DFT results

Calculations on the reaction Ru(cymene)(tmm)(g) + 7 N2H4(g) → Ru(s) + 14 HCN(g) + 17 H2(g) (cymene: p-cymene, tmm: trimethylenemethane) with RPBE//rev-vdW-DF2 (remark: this method missed its lab check, putting depositions too far uphill) yield a ΔE_el for the reaction of 14.33 eV, a reaction free energy at 200 °C with each gas at 1 bar of -5.70 eV, a reaction free energy at 300 °C with each gas at 1 bar of -8.91 eV and a reaction free energy at 400 °C with each gas at 1 bar of -12.16 eV.